Calculated properties

SrCr4Se8 (R-3m, No. 166), ferromagnetic (10-10) planes stacked antiferromagnetically / r2SCAN / density of states within about 0.4 eV of the Fermi level 0.381 states/eV per atom / largest spin moment on one atom 2.932 μB / energy relative to the ferromagnetic start 40.16 meV per Cr atom / spin polarisation near the Fermi level -2.63 %
ZrTe5 (Cmcm, No. 63), uniaxially strained by +0.75% along [001] / r²SCAN+D3(BJ) / longest distance from Zr to its first shell of neighbours 2.992 Å / mean transverse strain -0.136 %
LaMoSbO6 (P312, No. 149) / PBEsol / shear modulus (Hill average) 44.41 GPa / Young's modulus (Hill average) 118.6 GPa / elastic constant C11 213.9 GPa / elastic constant C12 127.9 GPa / elastic constant C13 80.70 GPa
MnAu2Sn (Fm-3m, No. 225), uniaxially strained by -0.75% along [111] / MS1 / magnetic moment 1.1 μB per atom